Calculated properties

tetragonal copper cadmium germanium selenide, -3.6% biaxial strain in the (001) plane
functional: DFT (r2SCAN)
calculated smallest direct gap: 0.161 eV
experimental value: unstrained Cu2CdGeSe4 (α, stannite type, I-42m): band gap = 1.29 eV

CaCdMg2O4 (Cm)
functional: DFT (PBEsol)
remark: without LO-TO splitting
top zone-centre optical mode: 548 1/cm

AlBNAs (P-6m2), at 3 GPa
functional: PBE+D3
lowest Γ-point phonon frequency excluding acoustic modes (imaginary reported as negative): -65.21 1/cm

ordered InTe0.5Se0.5 (R3m)
functional: PET-OMat-S+D3(BJ) (machine-learned potential)
shear modulus (VRH average): 14.19 GPa
E_VRH: 35.79 GPa
elastic constant C11: 55.76 GPa
elastic constant C12: 20.03 GPa
elastic constant C13: 11.59 GPa
elastic constant C33: 35.01 GPa